TiSiB (space group Pmmm) | r²SCAN | volume: 11 Å³/atom
lithium magnesium iron telluride (LiMg7Fe6Te14) (space group P-3, trigonal) | r²SCAN | calculated band gap: 0.0 eV
Tc5RuSb (space group P21/m) | r²SCAN | volume: 15 Å³/atom
gamma′-Ni4N | GGA-PBEsol | calculated band gap: 0.0 eV
α-Na2Ti3Cl8 | r2SCANh | largest atomic moment: 1.55 μB | magnetisation: 0.07 T
gallium tantalum oxide (Ga2TaO3) (space group P-1, triclinic) | r²SCAN | net magnetic moment: 0.0 μB/atom
Mg7Ni2Mn7O16 (space group P-42m) | r2SCAN+U | largest atomic moment: 4.19 μB | magnetisation: 0.04 T | lead of parallel spins over the best other order: -56 meV per magnetic atom
molybdenum nickel phosphide (MoNi4P) (space group Cmcm, orthorhombic) | r²SCAN (remark: the magnetic order is undecided) | largest atomic moment: 0.83 μB | magnetisation: 0.24 T | size of the spin polarisation at Fermi level: 46 % | lead of parallel spins over the best other order: 4 meV per magnetic atom
SrCa3Ti3VN8 (space group Pmm2, orthorhombic) | r²SCAN | density: 3.95 g/cm³ | energy above competing phases: 48 meV/atom | cohesive energy: 5.61 eV/atom | states at Fermi level: 0.08 per eV per atom
NaNiMn12Fe3W6O36 (space group P1, triclinic) | r2SCAN+U | net magnetic moment: 0.3 μB/atom
copper tantalum oxide (Cu3Ta7O19) (space group P6_3/m, hexagonal) | r²SCAN | net magnetic moment: 0.0 μB/atom
Bi2Sb2Te3 (space group R-3m), (0001) surface | r2SCAN+rVV10 | surface energy: 0.2 J/m2
Re-Co compound Re3Co (space group Pm-3n, cubic), (210) face, NSP calculation | GGA-PBEsol | work function: 5.0 eV
Sc-Ru-Au compound ScRu3Au (space group Pbcm, orthorhombic) | r²SCAN | net magnetic moment: 0.0 μB/atom
ordered BeTe0.6Se0.4 (space group I-4m2, tetragonal) | diffusion Monte Carlo on cohesion (with LDA's fixed nodes, against r2SCAN) | correction by diffusion Monte Carlo to the cohesive energy: -0.10 eV per atom
Ta2Nb2C3 (space group C2/m) | r²SCAN | volume: 12 Å³/atom
La-Ni compound La3Ni26 (space group P-3m1, trigonal), (10-12) face | r²SCAN | work function: 3.9 eV
copper hafnium oxide (Cu6HfO8) (space group Fm-3m, cubic) | r2SCAN+U | density: 5.90 g/cm³
Fe-Rh compound Fe2Rh (space group P-3m1, trigonal) | r²SCAN | bulk modulus: 192 GPa
Mg3O2(SeO3) (space group P2_1/c, monoclinic) | r2SCAN+rVV10 | volume: 10 Å³/atom
YPt4In (space group Cmmm) | r²SCAN | bulk modulus: 173 GPa
LiCu5V2O8 (space group P-42m) | r2SCAN+U+rVV10 | net magnetic moment: 0.0 μB/atom
silver copper oxide (Ag2Cu3O4) (space group C2/m, monoclinic) | r2SCAN+U | net magnetic moment: 0.0 μB/atom
titanium tantalum oxide (TiTaO3) (space group Pmn2_1, orthorhombic) | r2SCAN+U | largest atomic moment: 0.60 μB | magnetisation: 0.00 T | lead of parallel spins over the best other order: -57 meV per magnetic atom